compound & space group & system & method & remark & principal ⁷³Ge hyperfine value (smallest in size) [MHz] & principal ⁷³Ge hyperfine value (middle in size) [MHz] & principal ⁷³Ge hyperfine value (largest in size) [MHz] \\
\hline
diamond-cubic Ge & Fd-3m & Cu on Ge's site, at the measured lattice, charge -1, spin 1, about C3v symmetry, nucleus: Ge with 1 Cu at 2.35 Å and 3 Ge at 2.44 to 2.46 Å, 2.35 Å from the atom with the most spin, mean of 3 alike & hybrid DFT (HSE06) & the ground state is unsure; probably depends on the cell's size; sensitive to the k-mesh; the isotropic part lacks core polarization & -28.3 & -28.4 & -43.4 \\